Si(100)-p(2×2) (clean, buckled dimers), Cl atom (in ClMoO2; bonded to Mo) of the adsorbed product of the step MoO2Cl2 → MoO2Cl* + Cl*, adsorbate coverage of 0.85 per nm² by r²SCAN ΔSCF on r²SCAN+rVV10 geometries (remark: not checked against measurements; the product may have lower forms) -> initial-state contribution to the Cl 2p3/2 core-level shift relative to Cl bonded to Mo in gas-phase MoO2Cl2 -0.55 eV
adsorbate-free Ru (0001) facet, Cl atom (in ClGe; bonded to Ge) of reacted GeCl4 (split into ClGe (on Ru) and 3 × Cl (on Ru)), adsorbate coverage of 0.99 per nm² by r²SCAN ΔSCF on r²SCAN+rVV10 geometries (remark: not checked against measurements; other products may be lower) -> Cl 2p3/2 BE shift, initial-state part (adsorbate-free surface WF added, reference: Cl bonded to Ge in gas-phase GeCl4) -0.68 eV
adsorbate-free Mo (110) facet, Cl atom (in ClMoO2; bonded to Mo) of reacted MoO2Cl2 (split into ClMo (on Mo), 2 × O (on Mo) and Cl (on Mo)), adsorbate coverage of 0.89 per nm² by r²SCAN ΔSCF on r²SCAN+rVV10 geometries (remark: not checked against measurements; other products may be lower) -> Cl 2p3/2 BE shift, initial-state part (adsorbate-free surface WF added, reference: Cl bonded to Mo in gas-phase MoO2Cl2) -1.79 eV